First-principles data

VLa₂O₅ (space group P2₁)
functional: r2SCAN+U
largest atomic moment: 0.75 μB
magnetisation: 0.00 T
lead of parallel spins over the best other order: -11 meV per magnetic atom

GaFeCu₂S₄ (space group P222₁)
functional: r2SCAN
largest atomic moment: 3.41 μB
magnetisation: 0.00 T
lead of parallel spins over the best other order: -257 meV per magnetic atom

Ta₄Sn₂MnLi₂S₉ (space group R3m)
functional: r2SCAN+rVV10
largest atomic moment: 3.84 μB
magnetisation: 0.00 T
size of the spin polarisation at Fermi level: 0.00 %
lead of parallel spins over the best other order: -298 meV per magnetic atom

CuFe3O6 (space group Ia-3)
functional: HSE06
largest atomic moment: 3.97 μB
magnetisation: 0.00 T

Cr₈InCd₃AsSe₃S₁₂ (space group P1)
functional: r2SCAN
largest atomic moment: 2.85 μB
magnetisation: 0.50 T
lead of parallel spins over the best other order: 9 meV per magnetic atom

Mn₄CaC₃ (space group P4/mmm)
functional: r2SCAN
remark: the magnetic order is undecided
largest atomic moment: 1.92 μB
magnetisation: 1.03 T
size of the spin polarisation at Fermi level: 12 %
lead of parallel spins over the best other order: 2 meV per magnetic atom

Cr₂Si (space group P4₂/mmc)
functional: r2SCAN
largest atomic moment: 1.44 μB
magnetisation: 0.00 T
size of the spin polarisation at Fermi level: 0.00 %
lead of parallel spins over the best other order: -22 meV per magnetic atom

Fe₂SrO₅ (space group C2/m)
functional: r2SCAN+U
remark: the magnetic order is undecided
largest atomic moment: 3.55 μB
magnetisation: 0.00 T
size of the spin polarisation at Fermi level: 0.00 %
lead of parallel spins over the best other order: -28 meV per magnetic atom